First-principles data

[r²SCAN+rVV10] AuBa2Sb3 (Fmmm): Fermi-level DOS including spin-orbit effects = 0.31 per eV per atom